{"formula": "monoclinic Al₂B₂Mn₂Ni", "sg": "P2/m", "xc": "r2SCAN", "largest site-resolved magnetic moment [μ_B]": 2.43, "saturation magnetisation μ_0M_s [T]": 0.00, "spin polarization ratio at the Fermi energy (absolute value) [%]": 0.00, "energy of the lowest non-ferromagnetic order relative to the ferromagnetic state [meV per magnetic atom]": -92}